DFT results

Task: estimate the r2SCAN+U+rVV10 result for monoclinic CsLaCoCl6 (space group No. 5).
Answer: Cs 5p orbital occupancy per atom 6.0, barycentre of the filled part of the Cs 5p band referenced to the valence band edge Ev -5.97 eV, La 5d orbital occupancy per atom 1.5, La 4f orbital occupancy per atom 0.2, barycentre of the filled part of the La 4f band referenced to the valence band edge Ev -0.90 eV and Co 3d orbital occupancy per atom 7.2